Computed values

SiO$_2$ on (001)-oriented Si, Si atom (bonded to 4 Si at 2.35 to 2.36 Å; 8.8 Å into the Si from the interface) in a stack / PBEsol ΔSCF on HSE06 geometries (remark: atoms' shifts narrowly missed their lab check; one small model of the interface; the frozen core made Si's shifts 12% too large in test molecules) / Si 2p BE shift (reference: mean Si⁰ peak position inside the Si layer) 0.00 eV / Si 2p XPS shift (initial-state part, referenced to the average peak position inside the Si) 0.00 eV / Si 2p binding-energy shift due to final-state effects (reference: average line inside the silicon) 0.00 eV
SiH$_2$CH$_2$CHCH$_2$/IrSi(011), Si-terminated, axes b < a < c / rev-vdW-DF2 / shortest C–Ir bond length between adsorbate and surface 2.19 Å / shortest C–Si bond length between adsorbate and surface 1.90 Å / shortest Si–Ir bond length between adsorbate and surface 2.36 Å / shortest H–Ir bond length between adsorbate and surface 1.73 Å / r(C–C) within the adsorbate 1.53 Å / C-Si bond length of the adsorbed species 1.90 Å
dried a-SiO$_2$ slab with a free OH coverage of 1.4 nm⁻² and strained Si exposed at the surface, C atom (in C6H16HfN2; bonded to 3 H and N; C-N 1.44 Å) of reacted Hf(NEtMe)4 (split into C6H16HfN2 (on O and Si) and 2 × C3H8N (on Si)), surface coverage 0.69 nm⁻² / PBEsol ΔSCF on r2SCAN+rVV10 geometries (remark: its lab check passed, but had no case like this; one small patch, and a learned potential made the glass; the surface is metastable, as it has a lower form; other products may be lower) / BE(C 1s) relative to E$_{vac}$ of the surface prior to adsorption (single-line experimental calibration) 291.24 eV
Cu2O(100) with 5.6 bridging OH per nm² (a model of copper's native oxide), reaction [C2H3O2]* + HfCl4 → Cl* + [C2H3O2]HfCl3* at a full inhibitor layer of acetic acid (bound by AcOH + OH* → C2H3O2* + H2O; 5.6 per nm²), less one molecule per cell,, 1.43 nm² cell, gas at 10 Pa / transition-state theory on HSE06-D3(BJ)//r2SCAN+rVV10 (remark: not checked against measurements; the product can fall back, so it assumes a further step that takes 1 s; with estimated vibrations) / lg(r$_{net}$ / s⁻¹) per site, competing pathways excluded, T = 150 °C -5.1 / lg(r$_{net}$ / s⁻¹) per site, competing pathways excluded, T = 250 °C -4.1 / lg(r$_{net}$ / s⁻¹) per site, competing pathways excluded, T = 350 °C -3.5